Calculated properties

According to r2SCAN+rVV10, CdZnSe₂ [P-4m2] has a hydrogenic donor binding energy of 16.5 meV, a donor Bohr radius of 44.8 Å and a static relative permittivity εr screening a point charge of 9.7.
At the r2SCAN meta-GGA level, TiNiIr₂ [P4/mmm] shows a density of 15.24 g cm⁻³, a formation energy ΔEcp relative to the most competing phases of 3 meV per atom, a cohesive energy of the solid of 6.56 eV/atom and an electronic DOS g(EF) of 0.53 per eV per atom.
At the RPBE level, the (012) surface of Ni3PdGe4 [P21/m] (remark: on (012), O next to Ge, H to Ni) shows a DFT-RPBE H₂O dissociation barrier starting from the gas-phase molecule of 0.98 eV, a RPBE energy of the H₂O dissociation transition state relative to the gas-phase molecule and clean surface of 0.982 eV and a RPBE energy of H₂O fragments coadsorbed on neighboring sites of 0.02 eV.
According to DFT (PBEsol), the (101) surface of La4GeSe3 [I4/mmm] has an E_surf of 0.88 J/m^2.
According to r2SCAN meta-GGA, La₃Cu₂ [I4/mmm] has a formation energy from the elements of -0.09 eV/atom.
At the r2SCAN meta-GGA level, Ni₁₆P₃₂Se [R3] (treated as non-magnetic) shows a density of 4.97 g cm⁻³, a cohesive energy of the solid of 4.13 eV/atom and an electronic DOS g(EF) of 0.223 per eV per atom.
According to r2SCAN meta-GGA, the (01-12) surface of Ag6TcF12 [R-3] has a work function Φ of 6.40 eV.
At the HSE06 hybrid DFT level, PbSnS₂ [Pmc2₁] shows a computed bandgap of 1.21 eV. Experimentally, PbSnS2 (Pnma) has an optical gap of 1.05 eV.
According to r2SCAN meta-GGA, Li₂BaIn [Pmmn] has a bulk elastic modulus of 20 GPa.
According to the study of doping limits (r2SCAN, against HSE06's band edges), chalcopyrite LiGaSe₂ has an n-type doping limit below the conduction band minimum of 0.543 eV and a p-type Fermi-level pinning energy above the valence-band maximum of 0.31 eV.
According to r2SCAN+rVV10, CsTl₃Bi₂ [C2/m] has a magnetic moment per atom of 0.00 μB per atom.
According to r2SCAN meta-GGA, CaCdW₂O₈ [I-4] has a weighted surface energy γ̄ (Wulff shape) of 0.63 J/m^2, an area fraction of the dominant facet family in the Wulff shape of 36 %, an equilibrium crystal shape (ECS) flatness of 1.14, an elongation of the equilibrium crystal shape of 1, a Wulff crystal sphericity of 0.943 and an E_f of a 5 nm nanoparticle of -2.397 eV/atom.